RPBE gives interfacial diffusion of F at the Rh(111)/TaN(0001) coincidence interface with N-terminated WC-type TaN (commensurate 16:13 interface supercell, rotated 13.9°, TaN strained 1.5%/1.5%) (remark: the same calculation in r2SCAN missed its lab check; an idealized interface; some host atoms leave their sites in the lowest form; the defect probably lies lower away from the interface) a fluorine interstitial migration energy in the [-101] direction of 0.77 eV and a fluorine interstitial migration energy in the [1-21] direction of 0.77 eV.